Simulation summary

According to DFT-r2SCAN, 1T-PdSe2 in P-3m1, #164 (at 10 GPa) has a lowest optical-branch frequency at the BZ center (negative for an imaginary mode) of 106.1 cm^-1. At the revTPSS level, In3AsS2 in Immm, #71 (remark: doubtful: it includes the strain energy of another functional's geometry) shows an E_f of -0.36 eV per atom. According to DFT-r2SCAN, BaSeBr in Immm, #71 (-4.5% uniaxial strain along [010], other dimensions held) has a nearest-neighbor distance averaged over all atoms of 2.947 Å, a d_min(Se–first shell) of 2.406 Å and a d_max from Se to its first coordination shell of 2.406 Å. At the rev-vdW-DF2 level, 3R-MoS2 (-2.4% biaxial strain in the (0001) plane, other dimensions held) shows a nearest-neighbor distance averaged over all atoms of 2.395 Å, a d_min(S–first shell) of 2.395 Å and a d_max from S to its first coordination shell of 2.396 Å. According to WC, AlNiRuTi in F-43m, #216 (on the lattice of HfRuNiAl) has a near-Fermi-level density of states (DOS, window half-width ≈ 0.2 eV) of 0.797 states/eV per atom, an average vF of 3.128 10⁵ m/s and a max. atomic spin moment ms of 0.000 μB. According to BEEF-vdW, AlCuLa4 in P4/mmm, #123 (remark: doubtful) has a near-Fermi-level density of states (DOS, window half-width ≈ 0.2 eV) of 1.405 states/eV per atom. At the DFT-r2SCAN level, Co4La2Sb3As in Amm2, #38 shows an a-axis length of 6.100 Å, a unit-cell edge length b of 6.094 Å, a unit-cell edge length c of 10.58 Å, a crystallographic density Dx of 8.054 g/cm^3 and a nearest-neighbor distance averaged over all atoms of 2.574 Å. At the vdW-DF2 level, Al3CuNiPt in P4mm, #99 shows a bulk modulus K of 124 GPa.